FeSi-type OsSi [P2₁3]; r2SCAN+rVV10; mass density: 13.55 g/cm³; energy relative to the most stable decomposition products: -3 meV/atom; E_coh per atom: 7.02 eV atom⁻¹; vs observed: density 13.71 g/cm³ (FeSi type)
Nb₂InB [P6₃/mmc]; r2SCAN+rVV10; mass density: 7.89 g/cm³; energy relative to the most stable decomposition products: 27 meV/atom; E_coh per atom: 6.10 eV atom⁻¹; DOS at the Fermi level: 0.24 per eV per atom
In₂Ir₂O₇(OH) [P1]; r²SCAN; mass density: 8.69 g/cm³; E_coh per atom: 4.62 eV atom⁻¹; DOS at the Fermi level: 0.13 per eV per atom
HfZrRu₂ [Fm-3m]; r²SCAN; mass density: 11.47 g/cm³; energy relative to the most stable decomposition products: 1 meV/atom; E_coh per atom: 6.95 eV atom⁻¹; DOS at the Fermi level: 0.19 per eV per atom
Ca₂Hg₇ [P-3m1]; r²SCAN; mass density: 11.18 g/cm³; energy relative to the most stable decomposition products: 27 meV/atom; E_coh per atom: 1.18 eV atom⁻¹; DOS at the Fermi level: 0.30 per eV per atom
LaPdSn [Pnma]; r2SCAN+rVV10; mass density: 8.33 g/cm³; energy relative to the most stable decomposition products: 18 meV/atom; E_coh per atom: 5.03 eV atom⁻¹; DOS at the Fermi level: 0.79 per eV per atom
YHf2B6 [P6/mmm]; r²SCAN; mass density: 8.93 g/cm³; energy relative to the most stable decomposition products: -5 meV/atom; E_coh per atom: 6.94 eV atom⁻¹; DOS at the Fermi level: 0.15 per eV per atom
In₂TeS₄ [Pnna]; r2SCAN+rVV10; mass density: 3.69 g/cm³; energy relative to the most stable decomposition products: 172 meV/atom; E_coh per atom: 3.25 eV atom⁻¹
Ni₂Zn₃Ge [Fd-3m]; r²SCAN; mass density: 8.25 g/cm³; energy relative to the most stable decomposition products: 11 meV/atom; E_coh per atom: 3.13 eV atom⁻¹; DOS at the Fermi level: 0.32 per eV per atom; vs observed: density 7.96 g/cm³ (Ni2SiZn3 type, X-ray density, X-ray diffraction)
Pb₂GeTeSe₂ [P3m1]; r2SCAN+rVV10; mass density: 7.51 g/cm³; energy relative to the most stable decomposition products: 40 meV/atom; E_coh per atom: 3.44 eV atom⁻¹
LaAu₃Al₄ [P4/mmm]; r²SCAN; mass density: 8.72 g/cm³; energy relative to the most stable decomposition products: 1 meV/atom; DOS at the Fermi level: 0.44 per eV per atom
Ra₂ZrS₄ [I4/mmm]; r²SCAN; mass density: 5.45 g/cm³; energy relative to the most stable decomposition products: -12 meV/atom; E_coh per atom: 5.11 eV atom⁻¹